Calculated properties

hydroxylated α-cristobalite SiO$_{2}$(101) (single silanols, 4.9 OH/nm²), band of the O-H stretch of OH bonded to Si (one mode per cell) at the reacting site after the step O-H* + MoCl5 → O-MoCl4* + HCl, 1.6 nm² cell by rev-vdW-DF2 (remark: the product may have lower forms) => mean bond length ⟨r⟩ of the stretching bonds 0.973 Å
gaseous YCp2(SH), name: bis(cyclopentadienyl)(sulfanyl)yttrium by binary-encounter-Bethe (BEB) theory on G0W0 levels//ωB97X-D3(BJ) (remark: not checked against measurements) => k$_{ion}$ (Maxwellian electrons, k$_{BT}$ = 2 eV) 1.7e-15 m³/s, k$_{ion}$ (Maxwellian electrons, k$_{BT}$ = 3 eV) 1.1e-14 m³/s, k$_{ion}$ (Maxwellian electrons, k$_{BT}$ = 5 eV) 5.9e-14 m³/s, k$_{ion}$ (Maxwellian electrons, k$_{BT}$ = 10 eV) 2.6e-13 m³/s
monoclinic Ga$_{2}$O$_{3}$, potassium-for-gallium substitution, on the Ga site with 4 O neighbours at a mean 1.84 Å, net spin 4 μB at charge +2 and 3 μB at charge +1, in a metastable form at charge +1 by r2SCAN (remark: the same atoms are lower as another defect; the spin is unsure; one charge would lose its carrier to a band; this method missed its lab check) => E(+2/+1) - E$_{VBM}$ -0.35 eV, E$_{CBM}$ - E(+2/+1) 3.37 eV
Sc_S defect in a free-standing 2H-MoS$_{2}$ monolayer by rev-vdW-DF2 => stable defect charge q (E$_{F}$ = midgap) 0.00 e